Simulation summary

With r²SCAN, we obtain for AgCuCaSi2 (I-4m2) a (ρλ)_max (worst transport axis) of 16.1 ×10⁻¹⁶ Ω m².
Calculations on Mn2TlSbCl8 (C2/m) with r²SCAN+U+rVV10 yield a mh* (6° from a*) of 1.1 m_e, a hole effective mass at 6° from the c axis of 3.8 m_e and a hole effective mass along the b axis of 4.3 m_e.